Calculated properties

At the TPSS level, MgTiSe3 (R-3) shows a calculated smallest direct gap of 0.663 eV.